Computed values

We ran r2SCAN+rVV10//rev-vdW-DF2 on *SiCl2CH2CHCH2 decomposition to *CH2CHCH2 + *SiCl2 over the Ni/Si-terminated (010) facet of NiSi (lattice constants b < a < c) (remark: not checked against measurements) and found that its reaction energy with each species adsorbed separately is 0.05 eV.
We ran r2SCAN+rVV10//rev-vdW-DF2 on the decomposition of *CCHCHCHC to *CHCHCHC and *C on N-modified Ir(111) (N adatom coverage 3.9 nm⁻²) (supercell area of 1.03 nm²) (remark: not checked against measurements) and found that its reaction energy with each species adsorbed separately is 1.08 eV.